* Co2Mn5(3 1 -1) (C2/m): r²SCAN γ_surf 2.0 J/m²
* SnCo3B(1 1 0) (Pm-3m): r²SCAN γ_surf 2.0 J/m²
* φ-Al10Mn3(10-13): r²SCAN γ_surf 1.5 J/m²
* In3Au2Li3(01-12) (R3m): r²SCAN+rVV10 γ_surf 0.8 J/m²
* Ga4Mn(2 1 0) (Pnnm): r²SCAN γ_surf 0.6 J/m²
* Os3Ta(10-13) (P63/mmc): r²SCAN γ_surf 3.0 J/m²
* ordered In0.5Al0.5N(1 1 0) (Pmc21): r²SCAN γ_surf 1.7 J/m²
* Li4ScF7 (P-1), (10-1) surface: r²SCAN γ_surf 0.1 J/m²
* Ti2Pd3 (Cmcm), (110) surface: r²SCAN γ_surf 1.9 J/m²
* WCr2Ba3O9(21-30) (P63/mmc): r²SCAN γ_surf 1.2 J/m²
* La3Ge(1 2 0) (P42/n): PBEsol γ_surf 0.9 J/m²
* AlMn3(1 1 1) (I4/mmm): r²SCAN γ_surf 1.9 J/m²
* chalcopyrite silver aluminum ditelluride(2 1 1): r²SCAN+rVV10 γ_surf 0.5 J/m²
* Ga3Mn(1 1 2) (P42/mnm): r²SCAN γ_surf 0.9 J/m²
* Rb2InGe4As7 (Cm), (20-1) surface: r²SCAN+rVV10 (remark: perhaps lowered by a distortion) γ_surf 0.5 J/m²
* YScO3 (Ibca), (111) surface: r²SCAN γ_surf 1.0 J/m²
* Li3BiO4 (P2/c), (010) surface: r²SCAN γ_surf 0.9 J/m²
* FeCoB2 (Pmc21), (102) surface: r²SCAN γ_surf 2.2 J/m²
* BaGdPd2P2 (P63/mmc), (10-13) surface: r²SCAN γ_surf 1.0 J/m²
* Pd5Fe(1 0 0) (Cmmm): r²SCAN γ_surf 1.8 J/m²
* Ti4Cu2O (Fd-3m), (110) surface: r²SCAN γ_surf 2.2 J/m²
* cubic antiperovskite Na3OCl(3 1 0): r²SCAN γ_surf 0.6 J/m²
* Pd3Ni7(3 1 0) (C2/m): r²SCAN γ_surf 1.9 J/m²
* AgCdGaTe3 (Cm), (010) surface: r²SCAN+rVV10 γ_surf 0.3 J/m²